YTi2TaO8 (space group C2/m, monoclinic); r2SCAN meta-GGA; elastic stiffness constant C44 128 GPa; elastic stiffness constant C55 55.7 GPa; elastic stiffness constant C66 45.7 GPa; elastic stiffness constant C15 37.2 GPa; elastic stiffness constant C25 -25.1 GPa; elastic stiffness constant C35 8.8 GPa
SrHfZr2N4 (space group R3m, rhombohedral); r2SCAN meta-GGA; elastic stiffness constant C11 404 GPa; elastic stiffness constant C12 108 GPa; elastic stiffness constant C13 111 GPa; elastic stiffness constant C33 402 GPa; elastic stiffness constant C44 140 GPa; elastic stiffness constant C14 -18.3 GPa
La2HfIn9 (space group P4/mmm); r2SCAN meta-GGA; elastic stiffness constant C11 98.2 GPa; elastic stiffness constant C12 42.9 GPa; elastic stiffness constant C13 43.6 GPa; elastic stiffness constant C33 95.7 GPa; elastic stiffness constant C44 32.1 GPa; elastic stiffness constant C66 28.5 GPa
SrAgZnF6 (space group C2/c); r2SCAN meta-GGA; elastic stiffness constant C46 -7.3 GPa
MgAgAu4 (space group C2/m, monoclinic); r2SCAN meta-GGA; elastic stiffness constant C46 -10.4 GPa
Hf2NiPd3Al2 (space group P3m1, trigonal); r2SCAN meta-GGA; elastic stiffness constant C11 254 GPa; elastic stiffness constant C12 130 GPa; elastic stiffness constant C13 115 GPa; elastic stiffness constant C33 264 GPa; elastic stiffness constant C44 52.7 GPa; elastic stiffness constant C14 5.8 GPa
CoV5O12 (space group P1, triclinic); r2SCAN+U; elastic stiffness constant C11 119 GPa; elastic stiffness constant C12 48.1 GPa; elastic stiffness constant C13 48.1 GPa; elastic stiffness constant C22 121 GPa; elastic stiffness constant C23 34.0 GPa; elastic stiffness constant C33 124 GPa
Ni5PdAl6 (space group Cmmm, orthorhombic); r2SCAN meta-GGA; elastic stiffness constant C11 311 GPa; elastic stiffness constant C12 64.6 GPa; elastic stiffness constant C13 151 GPa; elastic stiffness constant C22 311 GPa; elastic stiffness constant C23 150 GPa; elastic stiffness constant C33 224 GPa
Tl2Cu2Hf3Se8 (space group C2/m); r2SCAN+rVV10; elastic stiffness constant C44 32.9 GPa; elastic stiffness constant C55 11.5 GPa; elastic stiffness constant C66 22.6 GPa; elastic stiffness constant C15 -0.9 GPa; elastic stiffness constant C25 2.2 GPa; elastic stiffness constant C35 6.9 GPa
LiBaPO4 (space group P31c, trigonal); r2SCAN meta-GGA; elastic stiffness constant C11 92.4 GPa; elastic stiffness constant C12 70.3 GPa; elastic stiffness constant C13 46.4 GPa; elastic stiffness constant C33 156 GPa; elastic stiffness constant C44 40.6 GPa; elastic stiffness constant C15 -12.5 GPa
CaAg4Ge2 (space group Cmmm, orthorhombic); r2SCAN meta-GGA; elastic stiffness constant C44 35.9 GPa; elastic stiffness constant C55 23.6 GPa; elastic stiffness constant C66 32.0 GPa
Y3RhPt2In3 (space group P-62m, hexagonal); r2SCAN meta-GGA; elastic stiffness constant C11 149 GPa; elastic stiffness constant C12 91.9 GPa; elastic stiffness constant C13 94.0 GPa; elastic stiffness constant C33 120 GPa; elastic stiffness constant C44 48.8 GPa